crystal, space group, measured, theory, result
monoclinic Cs3C14, "C2/m, monoclinic", -, r2SCAN+rVV10, ρ 4.27 g/cm3; cohesive energy E_c 6.53 eV atom⁻¹; density of states at the Fermi level 0.237 per eV per atom
La4Ru12Rh3SbAs48, R-3, -, r2SCAN, bulk modulus 128 GPa
monoclinic La2AlRuO6, "P21/c, monoclinic", -, r2SCAN, G 67 GPa; Young's modulus E 179 GPa
tetragonal Cs2MgTe2, "P42/mcm, tetragonal", -, "G₀W₀@r2SCAN, before the exciton", calculated fundamental gap from G0W0 without electron–hole interaction 3.88 eV
PtCu2Be9, P-4m2, -, r2SCAN, ρ 6.22 g/cm3; energy relative to competing phases 58 meV/atom; cohesive energy E_c 4.23 eV atom⁻¹; density of states at the Fermi level 0.12 per eV per atom
monoclinic V4O9, "C2/m, monoclinic", "V4O9 (orthorhombic, Pnma): density 3.77 g/cm³ (X-ray density)", r2SCAN, ρ 3.89 g/cm3; energy relative to competing phases 12 meV/atom; cohesive energy E_c 5.95 eV atom⁻¹; density of states at the Fermi level 0.28 per eV per atom
trigonal Sc(SH)S, "P3m1, trigonal", -, r2SCAN, average volume per atom 18.9 Å³/atom
tetragonal LiCoMnO4, "P4122, tetragonal", -, r2SCANh, ΔH_f -1.92 eV atom⁻¹
monoclinic La(SH)2Cl, "P21/m, monoclinic", -, HSE06, calculated band-gap energy 3.73 eV
B2O3-II, -, "B2O3 (amorphous, vitreous): formation enthalpy -1252.2 kJ/mol (298 K)", PBE0, ΔH_f -2.46 eV atom⁻¹
monoclinic ordered Ga0.5Al1.5O3, "Pc, monoclinic", -, HSE06, average volume per atom 8.8 Å³/atom
Ba3Lu2WO9, P-3m1, -, r2SCAN, net spin moment 0.00 μB/atom
Li3VO4, Pmn21, -, r2SCAN, bulk modulus 70 GPa
rhombohedral AgBi2Te4(0001) surface, "R-3m, rhombohedral", -, r2SCAN, COOH adsorption energy (r2SCAN) -0.01 eV
Cu6Al19Se32, Cm, -, r2SCAN, ρ 4.24 g/cm3; energy relative to competing phases 16 meV/atom; cohesive energy E_c 3.90 eV atom⁻¹; density of states at the Fermi level 0.25 per eV per atom
Li2CaTiO4, Pmn21, -, r2SCAN, G 26 GPa; Young's modulus E 67 GPa